DFT results

Crystal; Space group; Method; Calculated smallest direct gap [eV]
Ge5 N8 Zr1; R3̄m; HSE06 hybrid DFT; 2.144